Simulation summary

tetragonal SrCo2Ge2 (I4/mmm, No. 139), (001) slab, terminated by half a plane of Sr, with Ge beneath by DFT (r2SCAN) → work function φ 1.64 eV
tetragonal HfGeS (P4/nmm, No. 129), (001) slab, S-terminated, with Hf beneath by DFT (r2SCAN) → work function φ 4.55 eV